Formula; Space group; Case; Theory; Remark; Maximum stable charge state, q_max [e]; Lowest stable net charge [e]
ferroelectric LiTaO3; R3c, no. 161; calcium-for-lithium substitution; r²SCAN with HSE06 band edges; "a further charge may be stable; this method missed its lab check"; 1; 0.00